{"compound": "ZrTiO4", "space_group": "I41md", "system": "(110) surface, 4.7 Å film", "method": "r²SCAN+rVV10", "ionization potential [eV]": 8.04}
{"compound": "Ag2MoBr6", "space_group": "R-3, no. 148", "system": "two-dimensional crystal, 1-layer", "method": "hybrid DFT (HSE06)", "ionization potential [eV]": 6.94}
{"compound": "LaTlSeTe", "space_group": "R3m", "system": "(11-20) surface, 4.5 Å film", "method": "DFT (r2SCAN)", "ionization potential [eV]": 5.08}
{"compound": "Ga4AlSb5", "space_group": "I-4m2, no. 119", "system": "(100) surface plane, 6.5 Å thick film", "method": "DFT (r2SCAN)", "ionization potential [eV]": 4.88}
{"compound": "SrCrMn2F8", "space_group": "Cmmm, no. 65", "system": "(100) surface plane, 3.5 Å thick film", "method": "HSEsol", "remark": "not the ground state", "ionization potential [eV]": 4.20}
{"compound": "Rh2MoO6", "space_group": "P4_2/mnm, no. 136", "system": "(001) surface plane, 4.5 Å thick film", "method": "HISS", "ionization potential [eV]": 6.16}
{"compound": "GaTaO4 (gallium tantalate)", "space_group": "C2/m, no. 12", "system": "(001) surface plane, 19.1 Å thick film", "method": "r²SCAN+rVV10", "ionization potential [eV]": 7.20}
{"compound": "NaAlSe2", "space_group": "I-42d, no. 122", "system": "(110) surface plane, 9.4 Å thick film", "method": "PBEsol+D3", "ionization potential [eV]": 5.42}